Compound; Case; Theory; Result
first-order saddle point on the gas-phase ligand-exchange pathway from IrCl(CO)3 + Al(C2H5)3 to Ir(C2H5)(CO)3 + Al(C2H5)2Cl; along the singlet reaction coordinate; ωB97X-D3(BJ); "distance between the Ir and Cl atoms of the bond being broken 2.47 angstrom; Mayer bond order of the breaking Ir–Cl bond 0.46; distance between the Al and C atoms of the bond being broken 2.19 angstrom; Mayer bond order of the breaking Al–C bond 0.68; forming Ir–C bond length 2.35 angstrom; MBO of the forming Ir–C bond 0.32"
intermediate in the gas-phase reaction IrCl3 + SiH2Cl2 → Ir(SiHCl2)Cl2 + HCl; triplet, whose only reacting bonds are the old Ir-Cl and the new Ir-Si; ωB97X-D3(BJ); "Ir-Cl bond length (bond that breaks during the reaction) 2.24 angstrom; Mayer bond order of the Ir–Cl bond broken in the reaction 1.00; H-Si bond length (bond that breaks during the reaction) 2.14 angstrom; Mayer bond order of the H–Si bond broken in the reaction 0.17; Ir–Si separation for the bond created by the reaction 2.35 angstrom; Mayer bond order for the iridium–silicon bond established in the course of the reaction 0.83"